Calculated properties

crystal	symmetry	case	method	remark	result
bare Ru(0001)	-	reaction [C2H5O]* + HfCp(NMe2)3 → NMe2* + [C2H5O]Hf(C5H5)(NMe2)2 (HfCp(NMe2)3 = (cyclopentadienyl)tris(dimethylamido)hafnium) at a full inhibitor layer of ethanol (bound by EtOH → C2H5O* + ½ H2; 5.7 per nm²), 1.57 nm² cell	r²SCAN+rVV10	not checked against measurements	energy of the adsorbed products relative to the separated reactants -0.41 eV; reaction energy from the separated reactants to the separated products 0.00 eV
rhombohedral LaAlO₃	R3̄c, rhombohedral	nearest-neighbor Va_La–Va_O pair, in its lowest form at each charge	HSE06 hybrid DFT	rough, as the host's stress is far from linear; the supercell may bias an open shell's anisotropy; not checked against measurements	rate of change of formation energy with (001) in-plane biaxial tensile strain at charge 0 41 meV/%; lowest slope of formation energy vs. tensile strain among defect orientations, uniaxial stress along [100], charge 0 -11 meV/%; maximum ∂E_form/∂ε over orientations, uniaxial tension along [100] with lateral relaxation, charge state 0 47 meV/%
the aqueous equilibrium [FeF(H2O)5]²⁺ ⇌ [FeF(OH)(H2O)4]⁺ + H⁺	-	-	r²SCAN-D4/SMD//B3LYP-D4 with 12 explicit outer waters	the same calculation in ωB97M-V/SMD missed its lab check; the method's mean absolute error on like measurements is 2.6 log units	ionisation constant pKa at 25 °C -0.3
the reaction SiF3CH3* → CH3* + SiF3* on Mo(110)	-	-	harmonic transition-state theory on RPBE//rev-vdW-DF2	the saddle is mainly another motion than the bond's breaking	log10 of the reverse rate constant in s⁻¹ at 300 °C, per site at unit coverages -0.7; log10 of the reaction probability per gas-surface collision at 300 °C -14.2
wurtzite AlN	P63mc	interstitial P, charge -1	r2SCAN meta-GGA	-	smallest eigenvalue of the on-site force-constant matrix of P 6.1 eV/Å²; on-site IFC of P (intermediate axis) 30.5 eV/Å²; on-site force constant of P along the stiffest direction 36.8 eV/Å²
Ru-Al compound RuAl	Pm3̄m, cubic	C bound to the Al vacancy, C next to 4 Ru and 1 Al	r2SCAN meta-GGA	rough, from a coarse k-mesh	relaxation volume ΔV_rel -1.5 Å^3
bare Ag(111) surface	-	surface Ag atom (bonded to 9 Ag; level with the surface's top heavy atom; one of 16 alike)	RPBE ΔSCF on r²SCAN+rVV10 geometries	-	Ag 3d5/2 XPS peak position on a Fermi-referenced binding-energy scale calibrated with one measured line 368.15 eV; Ag 3d5/2 chemical shift referenced to the substrate's own Ag 3d5/2 line -0.17 eV
unsupported 2-cation-layer (111) slab cleaved from ferroelectric o-Hf₀.₅Zr₀.₅O₂ (Pca21)	-	polar axis c, Hf and Zr in alternate planes, with 4 H2O taken up on each face per 45 Å² cell	one-shot HSE06 on r²SCAN+rVV10 orbitals and geometries	not checked against measurements	energy of the parent bulk crystal relative to the bulk monoclinic (P21/c) phase 66.1 meV per cation